heavily Mg-doped Si3Ge (P-4m2) with 2.08% substitution on the Si sublattice (7.5×10²⁰ cm⁻³), ordered alloy, periodic array of neutral dopants, site beside 2 Si and 2 Ge, at the undoped r2SCAN lattice, site symmetry mm2, no spin-orbit coupling; HSE06 on r²SCAN geometries (remark: not checked against measurements; unreliable, as the coarse k-mesh may polarize the carriers falsely; its carriers are neither clearly free nor bound); CBM spin splitting (minority − majority): 0.010 eV